Q: What does HSE06-D3(BJ)//r²SCAN+rVV10 give for the etch step (*Si)2(*SiH)SiH + CF3(g) → (*Si)2(*SiH)Si• + CHF3(g) (CF3• taking H) on Si(100)-(2×1), with one H on each dimer atom (1.18 nm² cell) (remark: its k-points omit Γ, so the gap may be too wide)?
A: The E_LUMO − E_vac of the slab (after the step, any gaseous product desorbed) is -3.82 eV.

Q: What does HSE06-D3(BJ)//r²SCAN+rVV10 give for the etch step (*N)SiCl3 + Cl2(g) → *NCl + SiCl4(g) (Cl2 breaking the last Si-N back bond; once the site has reacted with 2 HCl) on β-Si3N4(0001) slab covered with 6.0 Cl/nm² and 6.0 NH/nm² (1.50 nm² cell) (remark: includes the strain of a crowded layer; one edge is a state of the slab's back)?
A: The E_LUMO − E_vac of the slab (after the step, any gaseous product desorbed) is -2.10 eV.